DFT results

(-111)-oriented monoclinic ZrO2 after surface hydroxylation (4.5 × 10¹⁴ OH/cm² in bridging sites), Zr atom (in C9H17N2Zr; bonded to 2 N and 5 C, and to 2 O of the surface) of the adsorbed product of the step O-H* + ZrCp(NMe2)3 → O-Zr(C5H5)(NMe2)2* + HNMe2, surface coverage 0.75 nm⁻²
functional: PBEsol ΔSCF on r2SCAN+rVV10 geometries
remark: not checked against measurements; the product may have lower forms; less sure for a transition metal in a compound
core-level Zr 3d5/2 binding-energy shift (relative to Zr bonded to 3 N and 5 C in gaseous ZrCp(NMe2)3): 0.23 eV